First-principles data

With r²SCAN, we obtain for tetragonal CoGeHLu (space group P4/nmm) a mean atomic volume of 13.0 A^3/atom.

With PBEsol against the same mixture, we obtain for tetragonal Mg3N9Nb2Ti4 (space group I41/a) (compare: mixture) a PBEsol decomposition energy ΔE_decomp (compound minus competing-phase mixture) of 45 meV atom⁻¹.

Calculations on monoclinic CdHg4O5 (space group C2) with r²SCAN+rVV10 yield a net magnetization of 0.00 μ_B/atom.

With r²SCAN, we obtain for tetragonal O6OsScSr2 (space group P4/mmm) a mean atomic volume of 12.9 A^3/atom.

Calculations on tetragonal AuF6Mn (space group I4/mmm) with r²SCAN yield a net magnetization of 0.00 μ_B/atom.

With r²SCAN+rVV10, we obtain for trigonal Al2K2O7Sb2 (space group P-3m1) a mass density of 3.71 g cm⁻³, an E_hull (compound itself excluded from the hull) of -28 meV atom⁻¹ and an E_coh per atom of 5.05 eV atom⁻¹.

With r²SCAN, we obtain for orthorhombic BCMo2W (space group Cmcm) a net magnetization of 0.00 μ_B/atom.

Calculations on trigonal As2MgO6 (space group P-31m) with r²SCAN yield a formation enthalpy of -1.77 eV atom⁻¹.

With r²SCAN+rVV10, we obtain for tetragonal BiBrGd4O4 (space group P42/mmc) a mean atomic volume of 19.6 A^3/atom.

With r²SCAN, we obtain for tetragonal Os2P6Ru4Th3 (space group I4/mmm) a formation enthalpy of -0.99 eV atom⁻¹.

With r²SCAN+U, we obtain for monoclinic Al2CrGaO6 (space group Cm) a formation enthalpy of -2.82 eV atom⁻¹.

With GGA-PBE, we obtain for orthorhombic CuS2Y (space group Pnma) a formation enthalpy of -1.40 eV atom⁻¹.